First-principles data

We ran LDA on C1 N1 Th2 (R-3m) and found that its average volume per atom is 17.6 Å^3/atom.